Formula, Space group, Case, Method, Remark, Result
cubic BaSnO3, Pm-3m, -, DFT (PBE), doubtful, hole mass (harmonic mean over directions) 0.982 m_e
ZrPtGe (zirconium platinum germanide), #216, -, DFT (PBEsol), -, hole mass (harmonic mean over directions) 0.392 m_e; shear modulus (Hill average) 64.68 GPa; Young's modulus (Hill average) 170.8 GPa; elastic constant C11 223.2 GPa; elastic constant C12 126.3 GPa; elastic constant C44 78.54 GPa
Al2AsP, P3m1, 2 + 2 superlattice, DFT (r2SCAN), -, hole mass (harmonic mean over directions) 0.375 m_e
CdZnSeS, #115, 2 + 2 superlattice, DFT (PBE), -, hole mass (harmonic mean over directions) 0.246 m_e
silicon(IV) selenide (SiSe2), #122, -, DFT (PBEsol), doubtful, hole mass (harmonic mean over directions) 0.468 m_e
GaAl2PAs2, #44, -, DFT (PBE), -, hole mass (harmonic mean over directions) 0.219 m_e
Cs2V2I3Br3, P-6m2, 1 + 1 superlattice, RPBE, doubtful, hole mass (harmonic mean over directions) 3.129 m_e
LaYBr3Cl3, #143, 2 + 2 superlattice, DFT (PBEsol), doubtful, hole mass (harmonic mean over directions) 1.078 m_e